Calculated properties

## InGaZnO4 in P2/m, #10, gallium–vacancy complex (Ga(Zn)–Va(Zn)), Ga and Zn ordered in rows, charge 0, spin 1/2, about Cs symmetry, nucleus: In with 6 O at 2.13 to 2.24 Å, 2.22 Å from the atom with the most spin, mean of 2 alike
DD-PBE0 on HSE06 geometries results
remark: this charge is never the stable one
quadrupolar coupling constant C_Q of ¹¹⁵In: 188 MHz
integrated spin magnetization in the atom's Voronoi volume: -0.006 electrons

## Zn(hfac) adsorbed on Ir(111), hfac: hexafluoroacetylacetonate
rev-vdW-DF2 results
remark: this method missed its lab check
formation energy referenced to solid Zn and gas-phase H2O, CH4, HF and H2: 7.59 eV

## bare TiN(100) surface, bis(tert-butylimido)bis(dimethylamido)molybdenum adsorbed on a full inhibitor layer of acetylacetone (enol) (bound by Hacac → C5H7O2* + ½ H2; 3.4 per nm²), less one molecule per cell,, 1.78 nm² cell
transition-state theory on r2SCAN+rVV10 results
remark: not checked against measurements; with estimated vibrations
activation energy for molecular desorption from the Arrhenius equation at 250 °C: 0.72 eV
log10 of the attempt frequency for molecular desorption in s⁻¹ at 250 °C: 19.7
log10 k_des (k_des in s⁻¹) for desorption of the intact molecule at 150 °C: 11.1
log10 k_des (k_des in s⁻¹) for desorption of the intact molecule at 250 °C: 12.7

## (benzene)(1,3-cyclohexadiene)ruthenium adsorbed on bare β-Mo2N(001), coverage 0.69 per nm², intact
rev-vdW-DF2 results
remark: partly dissociated, with a bond stretched by over 18%; the surface is metastable, as it has a lower form
shortest adsorbate–surface Ru–Mo distance: 2.69 angstrom

## amorphous Al2O3 film surface with an areal OH density of 7.2/nm², Mo(CO)6 adsorbed on a full inhibitor layer of butanoic acid (bound by nPrCOOH + OH* → C4H7O2* + H2O; 4.5 per nm²), less one molecule per cell,, 1.11 nm² cell
ωB97M-V//r2SCAN+rVV10 results
remark: not checked against measurements; one patch of a glass that a learned potential made; the reference layer relaxed to a lower form; the slab has a lower form
molecular adsorption energy, E(surface + molecule) − E(surface) − E(molecule): -0.98 eV

## GaN (P63mc) with Mg on 6.25% of the Ga sites (2.7×10²¹ cm⁻³), periodic array of neutral dopants, at the undoped r2SCAN lattice, no spin-orbit coupling
LAK on r2SCAN geometries results
remark: the same calculation in HSE06 missed its lab check; the mass is rough, as the band is strongly mixed
hole conductivity effective mass: 1.88 m_e
plasma energy E_p without background dielectric screening: 1.42 eV

## a-In-Zn-O (cation ratio In:Zn = 1:1), O atom (bonded to 1 In and 2 Zn; 2.26 Å from the defect) at interstitial H (charge -1; as a hydroxyl; nearest metals In at 2.6 Å, In at 2.7 Å, In at 2.7 Å, Zn at 2.9 Å and Zn at 3.1 Å)
DFT (r2SCAN) results
remark: such values missed their lab check; a learned potential made the glass; metals trap two of the electrons, and in HSE06 such forms are almost never as stable as charge +1; includes a lasting rearrangement of the glass
C_Q(¹⁷O): -3.20 MHz
quadrupolar asymmetry parameter η_Q: 0.67

## Be-doped rock-salt MgO (12 Be replacing Mg in 16 formula units), lowest arrangement found, stress-free, space group I4132
r2SCAN+rVV10 results
remark: not checked against measurements; the rock-salt cell is probably only metastable; the structure is a saddle, not a minimum
effective CN of Mg atoms: 6
max. Mg displacement from ideal site: 0.00 angstrom
max. O displacement from ideal site: 0.15 angstrom

## gaseous Ti(OiPr)2⁻, doublet, anion of: diisopropoxotitanium
ωB97M-V//ωB97X-D3(BJ) results
electronic energy of the quartet relative to the doublet: 0.70 eV

## Si0.5Ge0.5(100)-(2×1) with the dangling bond of each dimer atom saturated by one H, reaction Mo(CO)6 → Mo(CO)5* + CO, 1.22 nm² cell, gas at 10 Pa
transition-state theory on HSE06-D3(BJ)//r2SCAN+rVV10 results
remark: r2SCAN+rVV10 missed its lab check on sticking probabilities; one random arrangement of the alloy
log10 of the net rate per site in s⁻¹ at 150 °C, ignoring competing reactions: -9.0
log10 of the net rate per site in s⁻¹ at 250 °C, ignoring competing reactions: -7.1
log10 of the net rate per site in s⁻¹ at 350 °C, ignoring competing reactions: -5.8
log10 of the net rate per site in s⁻¹ at 450 °C, ignoring competing reactions: -4.8

## beta-Ga2O3, bromine-on-oxygen substitution (Br(O)), on the 4i site with 3 Ga neighbours at a mean 1.91 Å, with the pure elements as reservoirs
r2SCAN with HSE06 band edges results
remark: not converged with the cell's size; not checked against measurements
energy of defect formation with the Fermi level at the gap centre: 3.17 eV
favoured charge state with the Fermi energy at the middle of the band gap: 1 e

## gas-phase reaction BH2(tBu) → BH3 + Me2C=CH2
ωB97M(2)//PBE0-D3(BJ) results
remark: the same calculation in ωB97M-V missed its lab check; the saddle lies below the separated products
ΔH‡_298K for a single step: 75.8 kJ mol⁻¹

## non-crystalline In–Ga–Zn oxide with [In]:[Ga]:[Zn] = 4:2:3, In atom (neighbours O at 2.06, 2.09, 2.09 and 2.13 Å; nearest metal Zn at 3.20 Å; 2.48 Å from the defect) at an O vacancy (charge +2; the missing O was bonded to 1 In, 1 Ga and 1 Zn; nearest metals Zn at 2.1 Å, Ga at 2.4 Å, In at 2.5 Å, In at 3.0 Å and Zn at 3.0 Å)
LAK on r2SCAN geometries results
remark: such values missed their lab check, which had only other elements; a learned potential made the glass
¹¹⁵In quadrupolar coupling constant C_Q: 164 MHz
quadrupolar asymmetry parameter η_Q: 0.55

## Si-O bond breaking by OH⁻(aq) in SiO2 modeled as a Si(OH)3-OSiH3 cluster, 3 further explicit waters, etchant at 1 mol/L, associative path
PBE0-D3(BJ)/SMD//B3LYP-D4 results
remark: this method missed its lab check; the change with temperature is unreliable
log10 of the reaction rate per bond in 1/s from the Eyring equation at 80 °C with 1 M etchant: 3.2

## bare Ru(0001), reaction MoO2Cl2 → MoO2Cl2* (between the inhibitors) at a full inhibitor layer of bis(dimethylamino)dimethylsilane (bound by SiMe2(NMe2)2 → SiC6H17N2* + ½ H2; 1.9 per nm²), 1.57 nm² cell
r2SCAN+rVV10 results
remark: not checked against measurements; the adsorbed precursor is ionized, so this holds only at about one per cell; the inhibitors move aside, over an unknown barrier; the top may be a constrained point on the way into the layer
activation energy from the adsorbed state: 0.19 eV

## tetragonal perovskite BaTiO3, ruthenium interstitial defect (Ru(i))
DD-RSH-CAM results
remark: the perfect host is probably unstable at 0 K; a lower state may be missing; less sure for a partly filled d or f shell; this method missed its lab check
(4+/3+) transition level above the valence band: 1.24 eV
(4+/3+) transition level below the conduction band: 3.12 eV
(3+/2+) triple donor level above the valence band: 2.38 eV
(3+/2+) triple donor level below the conduction band: 1.98 eV
(2+/+) double donor level above the valence band: 2.80 eV
(2+/+) double donor level below the conduction band: 1.56 eV

## Al-substituted m-phase ZrO2 (P21/c) with an Al cation fraction of 6.25% and a compensating O-vacancy fraction of 1.56%, clamped to the polar phase's (001) plane at -1% biaxial strain, in its own lowest orientation, one quasi-random Zr30Al2O63 cell
DFT-LDA results
remark: not checked against measurements
energy difference from the polar Pca2_1 film, E − E_film(Pca2_1): -19.8 meV per formula unit

## the gas-phase abstraction TaI5 + H → TaI4 + HI
ωB97M-V//ωB97X-D3(BJ) results
remark: this method missed its lab check on activation energies; strong spin-orbit coupling is left out
activation enthalpy ΔH‡ at 298 K for the doublet pathway from isolated reactants: 2.9 kJ mol⁻¹

## non-crystalline In–Ga–Zn oxide with [In]:[Ga]:[Zn] = 1:3:2, In atom (with a share of the trapped electrons; neighbours O at 2.05, 2.23, 2.37 and 2.63 Å; nearest metal In at 2.90 Å; 1.44 Å from the defect) at an O vacancy holding one H (charge -1; as H on metal; the missing O was bonded to 2 In and 1 Ga; nearest metals In at 1.4 Å, In at 1.8 Å, Ga at 2.3 Å, Zn at 3.4 Å and Zn at 3.4 Å)
r2SCAN ΔSCF results
remark: not checked against measurements; a learned potential made the glass; metals trap two of the electrons, and in HSE06 such forms are almost never as stable as charge +1; without the cell's charged background, about 0.2 eV higher per unit of positive charge
XPS chemical shift ΔE_b of the In 3d level relative to its mean in the defect-free film: -0.37 eV

## gas-phase reaction MoCl5 + Si(OH)(OSiH3)3 → Mo(OH)Cl4 + SiCl(OSiH3)3, second reactant: a molecular model of a lone silanol; surface modeled: silica
ωB97M-V//ωB97X-D3(BJ) results
remark: not checked against measurements
H(products) − H(reactants) at 298 K: -0.4 kJ mol⁻¹
ΔG_rxn (100 °C, 1 bar): -3.9 kJ mol⁻¹
ΔG_rxn (200 °C, 1 bar): -4.7 kJ mol⁻¹
ΔG_rxn (300 °C, 1 bar): -5.4 kJ mol⁻¹
ΔG_rxn (400 °C, 1 bar): -6.2 kJ mol⁻¹

## (0001) plane of graphite, one impact of a neutral 5 eV Ar atom, incident at 60° from the normal, on a line that passes 1.79 Å from C at the top and 1.37 Å from C at the top, slab at 0 K, depths below the host's highest atom, negative above it
r2SCAN molecular dynamics results
remark: the total energy wasn't well conserved; one trajectory, not a mean
projectile KE after 1.3 fs: 5.03 eV
projectile KE after 15.6 fs: 4.99 eV
projectile KE after 28.6 fs: 4.82 eV
projectile KE after 41.6 fs: 4.46 eV
projectile KE after 57.2 fs: 3.80 eV
projectile KE after 59.8 fs: 3.71 eV

## reaction Si3H8* + Cl* → SiH3SiH2SiH2* + HCl* on Mo/Si-terminated tetragonal MoSi2(110)
harmonic transition-state theory on r2SCAN+rVV10//rev-vdW-DF2 results
remark: the same calculation in rev-vdW-DF2 missed its lab check on barriers; an adsorbate has partly split
log₁₀(k_1/s⁻¹), forward step, per site with θ = 1 for each adsorbed reactant, T = 200 °C: 0.9
log₁₀(k_1/s⁻¹), forward step, per site with θ = 1 for each adsorbed reactant, T = 300 °C: 3.0
log₁₀(k_1/s⁻¹), forward step, per site with θ = 1 for each adsorbed reactant, T = 400 °C: 4.5

## the aqueous equilibrium [Pb(NH3)3(H2O)2]²⁺ + NH3 ⇌ [Pb(NH3)4(H2O)]²⁺ + H2O
ωB97M-V/SMD//B3LYP-D4 with no outer waters results
remark: this method missed its lab check; the method's mean absolute error on like measurements is 8.1 log units
common logarithm of the equilibrium binding constant at 25 °C: 0.4
standard Gibbs free energy of reaction at 25 °C: -2.4 kJ mol⁻¹

## HfO2 in P21/c, cleavage on the (-111) plane, baddeleyite structure, axes a < b < c, β = 100°, cut between atomic planes 0.67 Å apart, with O outermost on both sides
DFT (r2SCAN) results
remark: on a k-mesh that may miss the band edges
theoretical band-gap energy at an unrelaxed cleavage opening of 0.15 Å: 4.48 eV
theoretical band-gap energy at an unrelaxed cleavage opening of 0.3 Å: 4.36 eV
theoretical band-gap energy at an unrelaxed cleavage opening of 0.4 Å: 4.27 eV
theoretical band-gap energy at an unrelaxed cleavage opening of 0.45 Å: 4.23 eV
theoretical band-gap energy at an unrelaxed cleavage opening of 0.6 Å: 4.10 eV
theoretical band-gap energy at an unrelaxed cleavage opening of 0.8 Å: 3.95 eV